First-principles data

[optB88-vdW] TiPdIn (P6_3/mmc, no. 194): volume = 17.5 Å3/atom